Simulation summary

At the PBEsol level, SnZnMgGeO6 (R3, No. 146) (remark: doubtful: it includes the strain energy of another functional's geometry) shows an E_mix (ref. MgZnSn2O6 and MgZnGe2O6, both R3) of 12.78 meV atom⁻¹.